1. Cl segregated to the Σ11 (113)[1-10] symmetric tilt GB in face-centred cubic Ir, substituting for Ir, 8.16 solute atoms per nm²: DFT-r2SCAN (remark: the solute changed the boundary's structure; the solute may have parted the grains) shortest Cl-Ir distance 2.30 Å, shortest Cl-Cl distance 2.72 Å, Bader charge of the Cl solute -0.34 e, expansion normal to the boundary, relative to the clean one 1.67 Å